First-principles data

- FeCoNi3 (space group P4/mmm): r²SCAN B_0 212 GPa
- Nb6Co7 μ phase: GGA-PBEsol B_0 237 GPa
- double perovskite Ba2YSbO6: r²SCAN B_0 144 GPa
- PaMoO5 (space group C2/c, monoclinic): r²SCAN B_0 196 GPa
- LaSeF (space group P6_3/mmc, hexagonal): r²SCAN B_0 85 GPa
- Zr26IrP27 (space group Fm-3m, cubic): r²SCAN B_0 142 GPa
- ScSi (space group Pnma): r²SCAN B_0 107 GPa
- La7LuInAl7O24 (space group P1, triclinic): r²SCAN B_0 193 GPa
- Y2Pt4Ga3 (space group Cmce): r²SCAN B_0 147 GPa
- Mg3Au6In (space group P2_1/m, monoclinic): r²SCAN B_0 100 GPa
- HfTiCN (space group R3m): r²SCAN B_0 264 GPa
- Rh2In (space group Pnma, orthorhombic): r²SCAN B_0 192 GPa
- Mg2AlO2(BO3) (space group Pbam), no spin: r²SCAN B_0 174 GPa
- SmCuGe (space group P6_3/mmc, hexagonal): r²SCAN B_0 93 GPa
- NbIrSi (space group Pnma, orthorhombic): r²SCAN B_0 263 GPa
- LaInS3 (space group Pnma, orthorhombic): r²SCAN B_0 80 GPa
- TaAlB4 (space group P6/mmm, hexagonal): GGA-PBEsol B_0 230 GPa
- Sr2TeS (space group P4/mmm, tetragonal): r²SCAN+rVV10 B_0 43 GPa
- LaSnBi (space group Cmcm): r²SCAN B_0 54 GPa
- L12 Pt3Ga: r²SCAN B_0 240 GPa
- Y12Ni6Ge (space group Im-3, cubic): r²SCAN B_0 60 GPa
- ScCd5 (space group Cmmm, orthorhombic): r²SCAN B_0 65 GPa
- Ni2PdSe2 (space group I4/mmm, tetragonal): r²SCAN B_0 103 GPa
- Sr2Ru3O10 (space group P-1, triclinic): r²SCAN B_0 75 GPa